Simulation summary

Within DFT (PBEsol), the band of the O-H stretch of OH bonded to Si (2 modes per cell) at the reacting site before the step O-SiMe3* + [AlMe2(OiPr)]2 → O-Al2Me3(OiPr)2* + SiMe4 (earlier: SiMe3(NMe2) binds at O-H and loses NMe2 as HNMe2) on α-cristobalite SiO2(101) with 4.9 single silanols per nm² (1.6 nm² cell) (remark: not checked against measurements; rough, from few k-points) is found to have an absolute IR intensity A per cell (E ∥ surface, both directions summed) of 580 km/mol.